Computed values

Crystal  Space group  System  Method  Result
orthorhombic Hf3Pt2PdZnIn2(010) surface  Amm2  19.3 Å film  r2SCAN  mean NN distance 2.680 Å; vertical distance between the film's topmost and bottommost nuclei 17.41 Å; minimum interatomic distance 2.556 Å
Cd3S2Te  P3m1  (11-20) surface, 8.5 Å film  HSE06  E_surf 0.25 J m-2